crystal & symmetry & system & method & remark & result \\
\hline
aluminum nitride & - & complex of a B atom occupying an Al lattice site and the N self-interstitial, charge +2, Cs symmetry, local vibrational mode: the highest of 5, shared by the defect's N and B & DFT-r2SCAN & - & share of the mode's kinetic energy (on the defect's N) 0.55; share of the mode's kinetic energy (on the defect's B) 0.38; share of the mode's kinetic energy (on an N 1.42 Å from the defect's N, the higher in share of 2 such) 0.03; share of the mode's kinetic energy (on an N 1.42 Å from the defect's N, the lower in share of 2 such) 0.03; angle of the motion from the c axis (for the defect's N) 55 degrees \\
4H-SiC & P63mc & Cl on C's site next to P on Si's site, 4H polytype, charge 0, Cs symmetry, local vibrational mode: the 2nd highest of 3, mostly of atoms other than the defect's P, in a phonon gap & DFT-r2SCAN & - & share of the mode's kinetic energy (on a C 1.81 Å from the defect's P, the highest in share of 3 such) 0.39; share of the mode's kinetic energy (on a C 1.81 Å from the defect's P, the 2nd highest in share of 3 such) 0.17; share of the mode's kinetic energy (on a Si 2.48 Å from the defect's P) 0.09; share of the mode's kinetic energy (on a Si 2.46 Å from the defect's P) 0.05; share of the mode's kinetic energy (on a nearby C, the higher in share of 2 such) 0.05; share of the mode's kinetic energy (on a nearby C, the lower in share of 2 such) 0.03 \\
wurtzite GaN & P63mc & Al on Ga's site next to interstitial Be, charge +2, Cs symmetry, local vibrational mode: the 10th highest of 10 found about its light atoms, in a phonon gap & DFT-r2SCAN & further local modes may be missing & share of the mode's kinetic energy (on the defect's Al) 0.36; share of the mode's kinetic energy (on an N 1.68 Å from the defect's Be) 0.04; share of the mode's kinetic energy (on a Ga 2.60 Å from the defect's Be) 0.04; share of the mode's kinetic energy (on a nearby Ga) 0.03; share of the mode's kinetic energy (on a Ga 2.26 Å from the defect's Be) 0.02; angle of the motion from the c axis (for the defect's Al) 84 degrees \\
tetragonal rutile tin dioxide & - & complex of a N atom occupying an O lattice site and a N atom occupying an O lattice site, charge -1, Cs but nearly C2h symmetry, local vibrational mode: the 2nd highest of 2, mainly a stretch of Sn-N & DFT-r2SCAN & may lie within the host's longitudinal optical band & share of the mode's kinetic energy (on the defect's N with the longer distance to its nearest Sn) 0.67; share of the mode's kinetic energy (on a nearby O) 0.14; angle of the motion from the c axis (for the defect's N with the longer distance to its nearest Sn) 90 degrees \\